First-principles data

Calculations on Sn6Rh4La (I-42m) with PET-OMat-S (machine-learned potential) yield an elastic stiffness coefficient c44 of 45.06 GPa, a Poisson's ratio from the Hill-averaged bulk and shear moduli of 0.304, a vL (polycrystal) of 4.404 km/s, a transverse wave speed cT in a polycrystalline solid of 2.337 km/s and a Debye temperature from elastic constants of 277.4 K.
Calculations on a neutral interstitial C atom in In5Te6 (C2/m) (periodic cell with 33 atoms) with PBEsol yield a D(E) averaged from about 0.4 eV below to about 0.4 eV above EF of 0.276 states/eV per atom.